Computed values

the first transition state in the aqueous cleavage of the Si-N bond of Si(NH2)3-NHSiH3 (a cluster model of silicon nitride) by F⁻ with NH4⁺, 3 further explicit waters, etchant at 1 mol/L, its parts already together, associative path; at this point: Si-F forms by ωB97M-V/SMD//B3LYP-D4 → WBI(Si–N_leaving) 0.76, intrinsic atomic orbital partial charge on the central silicon atom 1.74 e, IAO-derived partial atomic charge on the N being displaced -1.19 e, Wiberg bond order of the Si–F bond being formed 0.16
third transition state in the aqueous cleavage of the Si-N bond of Si(OH)2-NH in the ring Si(OH)2NH(SiH2NH)2 (a cluster model of silicon nitride) by acid hydrolysis with H3O⁺, 3 further explicit waters, etchant at 1 mol/L, associative path; at this point: Si-N breaks by ωB97M-V/SMD//B3LYP-D4 → WBI(Si–N_leaving) 0.25, intrinsic atomic orbital partial charge on the central silicon atom 1.83 e, IAO-derived partial atomic charge on the N being displaced -0.97 e
seventh intermediate in the aqueous cleavage of the Si-N bond of SiF3-NHSiH3 (a cluster model of silicon nitride) by water (helped by H2PO4⁻), 3 further explicit waters, etchant at 1 mol/L, associative path; at this point: adduct by ωB97M-V/SMD//B3LYP-D4 → WBI(Si–N_leaving) 0.40, intrinsic atomic orbital partial charge on the central silicon atom 1.93 e, IAO-derived partial atomic charge on the N being displaced -0.94 e
second transition state for Si-N bond cleavage in the silicon nitride cluster model Si(NH$_2$)$_2$F-NHSiH$_3$ by NH$_3$ in water, 3 further explicit waters, etchant at 1 mol/L, associative path; at this point: H transfer by ωB97M-V/SMD//B3LYP-D4 → WBI(Si–N_leaving) 0.73, intrinsic atomic orbital partial charge on the central silicon atom 1.78 e, IAO-derived partial atomic charge on the N being displaced -1.18 e
third transition state in the aqueous cleavage of the Si-N bond of SiF2-NH in the ring SiF2NH(SiH2NH)2 (a cluster model of silicon nitride) by HF, 3 further explicit waters, etchant at 1 mol/L, associative path; at this point: Si-O forms by ωB97M-V/SMD//B3LYP-D4 → WBI(Si–N_leaving) 0.50, intrinsic atomic orbital partial charge on the central silicon atom 1.94 e, IAO-derived partial atomic charge on the N being displaced -0.94 e, Wiberg bond order of the Si–O bond being formed 0.05
second transition state in the aqueous cleavage of the Si-N bond of Si(NH2)3-NHSiH3 (a cluster model of silicon nitride) by HF with acetic acid, 3 further explicit waters, etchant at 1 mol/L, its parts already together, associative path; at this point: H transfer by ωB97M-V/SMD//B3LYP-D4 → WBI(Si–N_leaving) 0.60, intrinsic atomic orbital partial charge on the central silicon atom 1.76 e, IAO-derived partial atomic charge on the N being displaced -1.07 e
third intermediate in the aqueous cleavage of the Si-N bond of SiF3-N(SiH3)2 (a cluster model of silicon nitride) by water (helped by H2SO4), 3 further explicit waters, etchant at 1 mol/L, its parts already together, associative path; at this point: adduct by ωB97M-V/SMD//B3LYP-D4 → WBI(Si–N_leaving) 0.47, intrinsic atomic orbital partial charge on the central silicon atom 1.91 e, IAO-derived partial atomic charge on the N being displaced -1.09 e
second intermediate species in Si–N bond rupture via H$_3$PO$_4$ attack on Si(NH$_2$)(OH)$_2$-NH$_2$ (a molecular model of silicon nitride) in water, 3 further explicit waters, etchant at 1 mol/L, associative path; at this point: adduct by ωB97M-V/SMD//B3LYP-D4 → WBI(Si–N_leaving) 0.47, intrinsic atomic orbital partial charge on the central silicon atom 1.85 e, IAO-derived partial atomic charge on the N being displaced -0.77 e
second transition state in the aqueous cleavage of the Si-N bond of Si(OH)3-NH2 (a cluster model of silicon nitride) by water (helped by H2PO4⁻), 3 further explicit waters, etchant at 1 mol/L, associative path; at this point: Si-N breaks by ωB97M-V/SMD//B3LYP-D4 → WBI(Si–N_leaving) 0.22, intrinsic atomic orbital partial charge on the central silicon atom 1.88 e, IAO-derived partial atomic charge on the N being displaced -0.81 e
the fifth intermediate in the aqueous cleavage of the Si-N bond of Si(NH2)F2-NH2 (a cluster model of silicon nitride) by HF with H3O⁺, 3 further explicit waters, etchant at 1 mol/L, its parts already together, associative path; at this point: adduct by ωB97M-V/SMD//B3LYP-D4 → WBI(Si–N_leaving) 0.46, intrinsic atomic orbital partial charge on the central silicon atom 1.94 e, IAO-derived partial atomic charge on the N being displaced -0.76 e, WBI(Si–O, new bond) 0.54
third transition state for cleavage of the Si–N bond in the SiCN cluster model Si(CH$_3$)(NH$_2$)$_2$-NHSiH$_3$ by HF$_2$⁻ in aqueous solution, 3 further explicit waters, etchant at 1 mol/L, associative path; at this point: H transfer by ωB97M-V/SMD//B3LYP-D4 → WBI(Si–N_leaving) 0.37, intrinsic atomic orbital partial charge on the central silicon atom 1.72 e, IAO-derived partial atomic charge on the N being displaced -0.98 e
the second intermediate in the aqueous cleavage of the Si-N bond of Si(NHSiH3)(NH2)2-NHSiH3 (a cluster model of silicon nitride) by water, 3 further explicit waters, in pure water, associative path; at this point: adduct by ωB97M-V/SMD//B3LYP-D4 → WBI(Si–N_leaving) 0.42, intrinsic atomic orbital partial charge on the central silicon atom 1.73 e, IAO-derived partial atomic charge on the N being displaced -0.94 e, WBI(Si–O, new bond) 0.77